DFT results

Q: What does r2SCAN give for a neutral native tin interstitial (Sn_i) in Sn4Ni3PdSr2 (space group P-4m2, #115) (30-atom cell, μi = μi(pure element)) (remark: doubtful)?
A: The E_form is 1.78 eV.

Q: What does r2SCAN+SOC give for a neutral tungsten vacancy defect (Va_W) in Al2WV3C2 (space group P3m1, #156) (32-atom cell, μi = μi(pure element)) (remark: doubtful: it includes the strain energy of another functional's geometry)?
A: The E_form is 1.78 eV.

Q: What does LDA give for a neutral zinc vacancy defect (Va_Zn) in ZnV4C2S (space group P-6m2, #187) (32-atom cell, μi = μi(pure element)) (remark: doubtful: it includes the strain energy of another functional's geometry)?
A: The E_form is 2.41 eV.

Task: estimate the r2SCAN result for a neutral ruthenium vacancy defect (VRu) (14-fold site) in AlRu4Hf3 (space group R-3m, #166) (32-atom cell, μi = μi(pure element)).
Answer: E_form 2.77 eV